| formula | symmetry | case | method | remark | surface energy per unit area [J/m2] |
|---|---|---|---|---|---|
| V$_4$ZnC$_2$S | P$\bar{6}$m2, no. 187 | (11$\bar{2}$0) surface plane, 6.0 Å thin film | DFT-HSE06 | doubtful: it includes the strain energy of another functional's geometry | 2.3 |
| ZrNb$_3$N$_4$ | P$\bar{6}$m2, no. 187 | (11$\bar{2}$0) surface plane, 6.0 Å thin film | DFT-r2SCAN | - | 2.6 |
| CdAl$_4$As$_4$Se | R3m, no. 160 | (11$\bar{2}$0) surface plane, 8.1 Å thin film | DFT-PBEsol | - | 0.7 |
| SrMgPdSi2 | I-4m2 | (100) surface, 4.2 Å film | SevenNet-0 (machine-learned potential) | - | 0.7 |
| TiTaMoAl | P4mm, no. 99 | (110) surface plane, 9.2 Å thin film | DFT-r2SCAN | - | 2.3 |
| Pd$_4$Cu$_5$ | Immm, no. 71 | (010) surface plane, 8.0 Å thin film | DFT-PBEsol | - | 2.1 |
| SrZn$_2$AlSi | I4mm, no. 107 | (100) surface plane, 4.2 Å thin film | DFT-PBEsol | - | 1.0 |
| cobalt distannide (CoSn$_2$) | I4/mcm, no. 140 | (101) surface plane, 6.1 Å thin film | vdW-DF-C09 | doubtful: it includes the strain energy of another functional's geometry | 1.1 |
| Zr2TiGeO8 | Imm2 | (010) surface, 9.9 Å film | DFT-HSE06 | - | 0.8 |
| RbZnP | P$\bar{6}$m2, no. 187 | (11$\bar{2}$0) surface plane, 8.1 Å thin film | DFT-PBEsol | - | 0.5 |
| FePd3 | I4/mmm | (100) surface, 5.8 Å film | DFT-HSE06 | doubtful: it includes the strain energy of another functional's geometry | 1.6 |
| Y$_3$Pt$_2$Ni | P4/mmm, no. 123 | (110) surface plane, 12.1 Å thin film | r2SCAN+rVV10 | - | 1.3 |
| Mg4Ag5Bi | P4/mmm | (110) surface, 7.1 Å film | r2SCAN+D4+SOC | doubtful: it includes the strain energy of another functional's geometry | 0.8 |
| CaCuO$_2$ | Cmcm, no. 63 | (001) surface plane, 7.7 Å thin film | DFT-r2SCAN | - | 1.0 |
| RbNa$_2$NiO$_2$ | I4/mmm, no. 139 | (100) surface plane, 4.6 Å thin film | DFT-r2SCAN | doubtful: the reference from which the result counts may be unsound | 0.3 |
| TiMn$_2$O$_6$ | P$\bar{3}$1m, no. 162 | (10$\bar{1}$0) surface plane, 4.1 Å thin film | PBEsol+SOC | not the ground state; doubtful: it includes the strain energy of another functional's geometry | 2.2 |